Simulation summary

hafnium(IV) oxide (Pca2$_1$, orthorhombic), H$_{\mathrm{i}}$-Y$_{\mathrm{Hf}}$ pair, charge -1, spin 1/2, about C1 symmetry, nucleus: Y with 7 O at 2.19 to 2.36 Å and 1 H at 2.39 Å, part of the defect, 2.39 Å from the atom with the most spin
functional: DD-PBE0 on HSE06 geometries
remark: this charge is never the stable one; the electron may be partly the host's own
net spin on the atom (in its Voronoi cell): -0.004 electrons